Calculations on monoclinic MoAu4 (C2/m) ((010)-plane biaxial strain: +2%) with EAM (force field) yield a volume of 17.3 Å³ per atom.